HF-adsorbed a-Al2O3 (14.4 HF/nm², initially bare surface), reaction HF(g) → HF(surface, split or whole), 1.11 nm² cell by rev-vdW-DF2//r²SCAN+rVV10 (remark: not checked against measurements; a rebuilt layer, which a real surface needn't reach; one patch of a glass that a learned potential made; the slab may be too thin) → avg. reaction energy, zero to current coverage -1.33 eV, mean energy change of the reaction on going from 9.9 nm⁻² to this coverage -1.08 eV